Simulation summary

HSE12s predicts that SrPtSn₂Si in I4mm, no. 107 has a cell volume per atom of 23.2 Å³/atom. r²SCAN gives TaNbP₂O₁₀ in Amm2, no. 38 a cell volume per atom of 13.5 Å³/atom.